DFT results

Within r2SCAN meta-GGA, rhombohedral Cd5S2Se2Te (space group R3m) is found to have a ρ of 6.627 g cm⁻³, a mean nearest-neighbor separation of 2.805 Å, an a-axis lattice constant of 3.999 Å and an average first-shell bond length around the Cd site of 2.820 Å.

Within r2SCAN meta-GGA, monoclinic Sn2Bi2S5 (space group Cm) is found to have a ρ of 5.524 g cm⁻³, a mean nearest-neighbor separation of 2.668 Å, an a-axis lattice constant of 13.08 Å, a length of lattice vector b of 5.700 Å, a length of lattice vector c of 9.180 Å and an angle between the a and c axes of the conventional cell of 134.2 degrees.

Within DFT (PBEsol), monoclinic La4YBiO6 (space group C2/m) is found to have a ρ of 7.487 g cm⁻³, a mean nearest-neighbor separation of 2.407 Å, an a-axis lattice constant of 18.08 Å, a length of lattice vector b of 3.658 Å, a length of lattice vector c of 6.778 Å and an angle between the a and c axes of the conventional cell of 110.0 degrees.

Within r2SCAN meta-GGA, cubic In4P3As (space group P-43m) is found to have a ρ of 4.931 g cm⁻³, a mean nearest-neighbor separation of 2.572 Å, an a-axis lattice constant of 5.955 Å and a mean As-site bond distance (CN = 4) of 2.619 Å.

NiAuPb2 (space group P-3m1) was studied in r2SCAN meta-GGA, where its ρ equals 12.73 g cm⁻³, its mean nearest-neighbor separation equals 2.708 Å, its a-axis lattice constant equals 4.361 Å, its length of lattice vector c equals 5.307 Å and its mean Pb-site bond distance (CN = 6) equals 2.851 Å.

tetragonal YInO2S (space group P4mm) was studied in r2SCAN meta-GGA, where its ρ equals 5.007 g cm⁻³, its mean nearest-neighbor separation equals 2.225 Å, its a-axis lattice constant equals 3.876 Å, its length of lattice vector c equals 5.913 Å and its mean In-site bond distance (CN = 4) equals 2.147 Å.

Within r2SCAN meta-GGA, tetragonal Ir2Au (space group I4/mmm) is found to have a ρ of 20.94 g cm⁻³, a mean nearest-neighbor separation of 2.670 Å, an a-axis lattice constant of 2.771 Å, a length of lattice vector c of 12.00 Å and a mean Au-site bond distance (CN = 12) of 2.854 Å.

cubic CdRhNiTl (space group F-43m) was studied in r2SCAN meta-GGA, where its ρ equals 12.26 g cm⁻³, its mean nearest-neighbor separation equals 2.761 Å, its a-axis lattice constant equals 6.377 Å and its mean Tl-site bond distance (CN = 8) equals 2.761 Å.

ZnVF6 (space group P312) was studied in r2SCAN meta-GGA, where its ρ equals 4.136 g cm⁻³, its mean nearest-neighbor separation equals 1.871 Å, its a-axis lattice constant equals 4.834 Å, its length of lattice vector c equals 4.569 Å and its mean V-site bond distance (CN = 6) equals 1.849 Å.

Within r2SCAN meta-GGA, tetragonal YPtP2 (space group I-4m2) is found to have a ρ of 7.737 g cm⁻³, a mean nearest-neighbor separation of 2.445 Å, an a-axis lattice constant of 3.924 Å, a length of lattice vector c of 9.646 Å and a mean Pt-site bond distance (CN = 4) of 2.355 Å.

cubic Sr4H3F5 (space group P-43m) was studied in r2SCAN meta-GGA, where its ρ equals 3.797 g cm⁻³, its mean nearest-neighbor separation equals 2.514 Å, its a-axis lattice constant equals 5.810 Å, its mean nearest-neighbour (NN) distance of fluorine for a coordination number of 4 equals 2.515 Å and its mean nearest-neighbour (NN) distance of hydrogen for a coordination number of 4 equals 2.518 Å.

trigonal Ti2SSeTe2 (space group P3m1) was studied in r2SCAN+D3(BJ), where its ρ equals 5.348 g cm⁻³, its mean nearest-neighbor separation equals 2.633 Å, its a-axis lattice constant equals 3.554 Å, its length of lattice vector c equals 13.11 Å and its mean Ti-site bond distance (CN = 6) equals 2.646 Å.